Computed values

At the DFT-PBEsol level, Y replacing Sr (site 2 of 4) in ordered Sr0.7Ca0.3 (#2) (1 in 21) shows a substitution energy of 0.77 eV.
At the WC level, a neutral Na vacancy (site 2 of 4) in Na4TiO4 (P-1) (36-atom cell) shows a net spin moment of the cell of 1 μB and a largest spin moment on one atom of 0.302 μB.
At the DFT (r2SCAN) level, Be replacing In in thortveitite-type indium germanate (#12) (1 in 6) shows a substitution energy of 1.53 eV.
According to DFT (r2SCAN), the (1 1 0) RhNiCuZn surface (#216) (8.2 Å film) has a work function of 4.79 eV.
At the PET-OMAD-S (machine-learned potential) level, Ca3PdAl3Ge2 (#189) shows an elastic constant C44 of 66.80 GPa, a Poisson's ratio (Hill average) of 0.194, a longitudinal speed of sound in a polycrystal of 5.833 km/s, a transverse speed of sound in a polycrystal of 3.593 km/s and an elastic Debye temperature of 435.3 K.
At the DFT (r2SCAN) level, the (10-10) delafossite silver aluminate surface (#166) (6.7 Å film) shows a work function of 5.42 eV.
According to BEEF-vdW, TaB (Cmcm) (remark: doubtful: it includes the strain energy of another functional's geometry) has a formation energy of -0.82 eV/atom.
According to r2SCAN+rVV10, Zr replacing Ta in VTaO4 (#109) (1 in 6) has a net spin moment of the cell of 11 μB and a largest spin moment on one atom of 1.626 μB.
According to hybrid DFT (HSE06), the (11-20) RuCuZn2 surface (#166) (13.4 Å film) has a computed band gap of 0.00 eV.
At the r2SCAN+D3(BJ) level, a sheet of TiOCl (Pmmn) (1 layer) shows a cleavage energy of 0.28 J/m2.
According to HSE12s, the (11-20) TiAgIn surface (#194) (4.6 Å film) has a density of states within about 0.2 eV of the Fermi level of 0.715 states/eV per atom.
According to DFT (LDA), a neutral Rb vacancy in RbFeSe2 (C2/c) (32-atom cell, from the pure elements) (remark: doubtful: it includes the strain energy of another functional's geometry) has a formation energy of 3.06 eV.
At the DFT (r2SCAN) level, Be substituting for Pt in PtCoO2 (R-3m) (1 in 7) shows a substitution energy of -0.88 eV.
At the mBEEF level, the (1 0 1) MgHf2Ir3 surface (#123) (9.0 Å film) shows a work function of 3.75 eV.
At the DFT (LDA) level, Cu2HgGeTe2S2 (#31) (remark: doubtful: it includes the strain energy of another functional's geometry) shows a formation energy of -0.19 eV/atom.
According to r2SCAN+rVV10, Ge2PtSe2Te2 (#12) (remark: doubtful: the gap is so narrow that the bands may be inverted) has an electron effective mass of 0.12 m_e.